Calculated properties

Within r²SCAN+rVV10 with HSE06 band edges, P63/mmc NiSb(10-10) on P42/mnm NiF2(110) (remark: this method failed a lab check: a barrier's change between two metals on one substrate) is found to have an n-type barrier height of 2.55 eV and a p-type barrier height of 3.43 eV.